DFT results

Crystal & Symmetry & Functional & Surface energy per unit area [J/m^2] \\
\hline
(10-1) CaBeC₂O₆ surface & C2/c, #15 & r²SCAN & 0.24 \\